First-principles data

We ran PBEsol on Cs2SiS3 (space group C2/m) (+1% uniaxial strain along [100]) and found that its atomic volume is 32.6 A^3/atom.
We ran r2SCAN-L on PdAuIn (space group I4mm, no. 107) (ε_[001] = -0.75%, uniaxial) and found that its atomic volume is 18.1 A^3/atom.